transition-state theory on r2SCAN+rVV10 run on bare Cu(100) slab, reaction C5H14NSi* → CH2* + C4H12NSi* at a full inhibitor layer of (dimethylamino)trimethylsilane (bound by SiMe3(NMe2) → SiC5H14N* + ½ H2; 2.0 per nm²), A = 1.01 nm² per cell (remark: this method missed its lab check on layers' densities and losses; an unconfirmed saddle; with estimated vibrations) finished: forward Arrhenius activation energy at 250 °C = 1.02 eV, decadic logarithm of the prefactor k0 (in s⁻¹) for the forward step at 250 °C = 13.5, 250 °C rate constant in the forward direction, as log10(k/s⁻¹) = 3.7, lg(rf / s⁻¹) per site, reverse reaction excluded, T = 250 °C = 3.7
r2SCAN+rVV10 run on amorphous SiO2 with 4.1 OH per nm², carrying the product of O-H* + Ru(cymene)(chd) → O-Ru(cymene)(chd·H)*, H2 adsorbed, 1.45 nm² cell (remark: not checked against measurements; one patch of a glass that a learned potential made; the precursor's own reaction is doubtful; the slab has a lower form) finished: adsorption energy of the intact molecule, negative when bound = -0.14 eV
optB88-vdW//r2SCAN+rVV10 run on bare Ru(0001) slab, HfCl4 adsorbed on a full inhibitor layer of (dimethylamino)dimethyl(3,3,3-trifluoropropyl)silane (bound by SiMe2(C2H4CF3)(NMe2) → SiC7H15NF3* + ½ H2; 1.9 per nm²), less one molecule per cell,, A = 1.57 nm² per cell (remark: not checked against measurements) finished: adsorption energy of the intact molecule, negative when bound = -2.74 eV
optB88-vdW//r2SCAN+rVV10 run on a-HfO2 with an OH site density of 6.7 sites/nm², HfCl4 adsorbed on a full inhibitor layer of 1-hexyne (bound by BuCCH + OH* → C6H9* + H2O; 5.0 per nm²), less one molecule per cell,, A = 1.19 nm² per cell (remark: not checked against measurements; it binds more strongly between the inhibitors; one patch of a glass that a learned potential made) finished: adsorption energy of the intact molecule, negative when bound = -0.78 eV
r2SCAN+rVV10 run on bare W(110), reaction C4H4N* + H2O → pyrrole + OH* at a full inhibitor layer of pyrrole (bound by pyrrole → C4H4N* + ½ H2; 4.7 per nm²), 1.48 nm² cell finished: ZPE correction to the transition-state energy, relative to the separated reactants = -0.01 eV
transition-state theory on HSE06-D3(BJ)//r2SCAN+rVV10 run on Si(100)-(2×1), with one Cl on each dimer atom, reaction Cl* + Hf(NEtMe)4 → NEtMe* + HfCl(NEtMe)3 (Hf(NEtMe)4 = tetrakis(ethylmethylamido)hafnium), 1.18 nm² cell, gas at 10 Pa (remark: r2SCAN+rVV10 missed its lab check on sticking probabilities; a lower path may exist) finished: log kb (base 10, backward reaction, s⁻¹) at 250 °C = 10.0, log10 of the reactive sticking coefficient at 250 °C = -16.1
r2SCAN+rVV10 run on bare cubic TaN(100), distorted, trichloro(cyclopentadienyl)hafnium adsorbed, A = 1.54 nm² per cell (remark: its electronic state is in doubt; the ideal slab's distortion is peculiar to this cell) finished: nearest-neighbour distance from the molecule's Cl to surface Ta = 2.49 angstrom, nearest-neighbour distance from the molecule's Hf to surface N = 2.31 angstrom, maximum Hf-Cl bond elongation upon adsorption = 19 %, net Bader charge on the adsorbed molecule = -0.69 e
transition-state theory on rev-vdW-DF2//r2SCAN+rVV10 run on bare TiN(100), reaction [C4H9S]* + ZrCp(NMe2)3 → NMe2* + [C4H9S]Zr(C5H5)(NMe2)2 (ZrCp(NMe2)3 = (cyclopentadienyl)tris(dimethylamido)zirconium) at a full inhibitor layer of butanethiol (bound by BuSH → C4H9S* + ½ H2; 5.6 per nm²), less one molecule per cell,, 1.78 nm² cell, gas at 10 Pa (remark: not checked against measurements; from a constrained structure, not a true saddle; its electronic state is in doubt; the final products' energy is unknown; the reference layer relaxed to a lower form; with estimated vibrations) finished: log10 of net reaction events per site per second at 150 °C, disregarding competing reactions = -60.1, log10 of net reaction events per site per second at 250 °C, disregarding competing reactions = -50.0, log10 of net reaction events per site per second at 350 °C, disregarding competing reactions = -43.1
rev-vdW-DF2//r2SCAN+rVV10 run on amorphous Si3N4 with 4.3 NH2 and 4.3 NH per nm², carrying the product of N-H* + Ru(EtCp)(NC4H4) → N-Ru(EtCp)* + pyrrole, reaction Ru(EtCp)* + H2 → RuH(EtCp)* + H* (with that H on an atom that held the fragment), A = 1.16 nm² per cell (remark: not checked against measurements; a higher saddle may lie on the way; a lower path may exist; its edge-sharing tetrahedra may be unusually reactive; one patch of a glass that a learned potential made; the precursor's own reaction is doubtful; the slab has a lower form) finished: ETS − EIS, with the adsorbed state as initial state (IS) = 1.01 eV, saddle-point energy relative to the isolated reactants = 0.90 eV
transition-state theory on optB88-vdW//r2SCAN+rVV10 run on bare Ir(111) slab, reaction MoO2Cl2 → MoO2Cl* + Cl* at a full inhibitor layer of aniline (bound by aniline → aniline*; 1.3 per nm²), less one molecule per cell,, 1.59 nm² surface unit cell, gas-phase pressure of 10 Pa (remark: not checked against measurements; an unconfirmed saddle; the product can fall back, so it assumes a further step that takes 1 s; with estimated vibrations) finished: log10 of net reaction events per site per second at 250 °C, disregarding competing reactions = 1.6, log10 of net reaction events per site per second at 400 °C, disregarding competing reactions = 1.3, log10 of net reaction events per site per second at 550 °C, disregarding competing reactions = -0.2
transition-state theory on r2SCAN+rVV10 run on a-Al2O3 (F coverage: 7.2 nm⁻²), bis(ethylcyclopentadienyl)ruthenium adsorbed on a full inhibitor layer of aniline (bound by aniline → aniline*; 0.9 per nm²), A = 1.11 nm² per cell (remark: not checked against measurements; one patch of a glass that a learned potential made; the slab has a lower form; with estimated vibrations) finished: Arrhenius activation energy for molecular desorption (250 °C) = 0.78 eV, log10(ν_des / s⁻¹) for desorption of the intact molecule at 250 °C = 18.2, log10 of the molecular desorption rate constant in s⁻¹ at 150 °C = 8.9, log10 of the molecular desorption rate constant in s⁻¹ at 250 °C = 10.7, log10 of the molecular desorption rate constant in s⁻¹ at 350 °C = 11.9
transition-state theory on HSE06-D3(BJ)//r2SCAN+rVV10 (no better than guessing on published processes) run on Ge(100)-(2×1):H with one H per dimer atom versus amorphous SiO2 with 4.1 OH nm⁻², initial uptake of PCl3 with no inhibitor, precursor supplied at 10 Pa (remark: r2SCAN+rVV10 missed its lab check on sticking probabilities; first steps on ideal surfaces, not a film's selectivity; one patch of a glass that a learned potential made; the limits are for a further step that takes 1 s or no time; the slab has a lower form; this approach missed its lab check on selectivity; uptake on H-terminated Ge is rough) finished: lower limit of the log10 uptake rate ratio (H-terminated Ge/SiO2) at 400 °C = -1.3, lower limit of the log10 uptake rate ratio (H-terminated Ge/SiO2) at 500 °C = -2.7, lower limit of the log10 uptake rate ratio (H-terminated Ge/SiO2) at 600 °C = -3.8
HSE06-D3(BJ)//r2SCAN+rVV10 run on a-Si2N2O (NH2: 1.7 nm⁻², OH: 3.4 nm⁻², NH: 3.4 nm⁻²), reaction O-H* + Hf(MeCp)2Me(OMe) → O-Hf(MeCp)2Me* + MeOH (Hf(MeCp)2Me(OMe) = methoxo(methyl)bis(methylcyclopentadienyl)hafnium), A = 1.18 nm² per cell (remark: r2SCAN+rVV10 missed its lab check on barriers; its edge-sharing tetrahedra may be unusually reactive; one patch of a glass that a learned potential made; the slab has a lower form) finished: ETS − EIS, with the adsorbed state as initial state (IS) = 0.68 eV, saddle-point energy relative to the isolated reactants = -0.61 eV
r2SCAN+rVV10 run on wurtzite CoO(0001) with 5.7 bridging OH per nm² (a model of cobalt's native oxide), reaction O-[C3H9Si]* + Ru(EtCp)2 → O-Ru(EtCp)* + [C3H9Si]EtCp (Ru(EtCp)2 = bis(ethylcyclopentadienyl)ruthenium) at a full inhibitor layer of (dimethylamino)trimethylsilane (bound by SiMe3(NMe2) + H* → SiC3H9* + C2H7N; 2.8 per nm²), less one molecule per cell,, 1.40 nm² cell (remark: not checked against measurements; a higher saddle may lie on the way; from a constrained structure, not a true saddle) finished: saddle-point energy relative to the isolated reactants = 3.17 eV, ETS − EIS, with the adsorbed state as initial state (IS) = 4.20 eV
transition-state theory on HSE06-D3(BJ)//r2SCAN+rVV10 run on Si0.5Ge0.5(100)-(2×1), with one H on each dimer atom, reaction Ge-H* + MoF6 → Ge-MoF5* + HF, 1.22 nm² cell, gas at 10 Pa (remark: r2SCAN+rVV10 missed its lab check on sticking probabilities; a higher saddle may lie on the way; an electron probably moves on adsorption; its electronic state is in doubt; one random arrangement of the alloy; the path was followed in a higher electronic state; with estimated vibrations) finished: base-10 logarithm of the unimolecular rate constant from the adsorbed state in s⁻¹ at 250 °C = -2.4
transition-state theory on r2SCAN+rVV10 run on pristine NiSi(010) in the Pnma setting, where b is the smallest lattice parameter, MoO2Cl2 adsorbed on a full inhibitor layer of aniline (bound by aniline → C6H6N* + H*; 2.7 per nm²), 1.13 nm² surface unit cell, gas-phase pressure of 10 Pa (remark: not checked against measurements; the slab has a lower form; with estimated vibrations) finished: lg θeq for molecular adsorption at 400 °C, with no reactions considered = 0.0